[r²SCAN] PdRuGe (F-43m): lowest zone-center optical phonon frequency (negative if imaginary) = 199.3 cm-1